We ran N12-SX on a neutral Sn-on-Se antisite (2-fold site) in a sheet of Sn3Se3S (28-atom cell) (remark: doubtful) and found that its VBM depth below vacuum is 4.54 eV. We ran r2SCAN meta-GGA on the In₄GaPAs₄ (010) surface (Cm) (4.2 Å slab) and found that its VBM depth below vacuum is 5.40 eV. We ran DFT-LDA on an ultrathin sheet of GeBiSbTe₄ (C2/m) (2-layer stack) and found that its VBM depth below vacuum is 5.00 eV. When the In₂PSb (100) surface (C2) (4.4 Å slab) is calculated with HSE06 hybrid DFT, the VBM depth below vacuum is 5.47 eV.